the RPA on formation and cohesion (on r²SCAN's orbitals) predicts that orthorhombic CaPb3Te4 (Cmmm) has a formation energy in the random phase approximation of -0.80 eV per atom and a cohesive energy E_coh from ACFDT-RPA of 3.23 eV per atom.
r²SCAN gives Ba2Sn(AsO4)2 (R-3m) a bulk modulus of 82 GPa.